According to r2SCAN+rVV10, O_As in Al₄Sb₃As in P4̄3m, cubic (an ordered alloy) has a shortest O–Al separation, defect charge -1 of 1.85 Å and an oxygen displacement from the lattice site in the -1 charge state of 0.89 Å.